Simulation summary

Ra<sub>2</sub>UPuO<sub>6</sub> (Fm-3m) was studied in r²SCAN+U, where its net magnetization equals 0.39 T.

C<sub>5</sub>H<sub>9</sub>N<sub>2</sub>O<sub>8</sub>Yb (C222<sub>1</sub>) was studied in r²SCAN+rVV10, where its net magnetization equals 0.047 T.